Computed values

[r2SCAN+rVV10] As4P3I3 (Cm), sheet, 4 layers (remark: doubtful: the k-mesh, or the interpolation on it, may be too coarse): work function = 5.37 eV